Simulation summary

At the DFT-PBEsol level, HfAuIn [No. 63] shows a V/N of 21 Å3/atom.
At the DFT-r2SCAN level, B2AlIn5Sb4As4 [No. 44] shows a V/N of 26 Å3/atom.